[r2SCAN+U] Ni2CrGeO6 in P1: computed band gap = 0.82 eV